Computed values

With DFT (PBE), we obtain for T1-phase NaNbO<sub>3</sub> (-4.5% (001) biaxial strain) a hole effective mass m<sub>h</sub>* harmonically averaged over directions of 2.171 m_0.